First-principles data

## O vacancy in amorphous In-Ga-Sn-Zn oxide (In:Ga:Sn:Zn = 2:1:1:2), averaged across sites
HSE06 (relaxed in HSE06) results
remark: a learned potential made the glass; not checked against measurements
lowest vacancy hopping barrier for a single hop in the +2 charge state: 0.58 eV

## H_i in a-In-Ga-Mg-O (In:Ga:Mg = 1:1:1), averaged across sites
HSE06 hybrid DFT results
remark: a learned potential made the glass; not checked against measurements; in r2SCAN it would probably ionise first at some sites
smallest activation energy for an elementary H jump between metal cations, charge state -1: 0.87 eV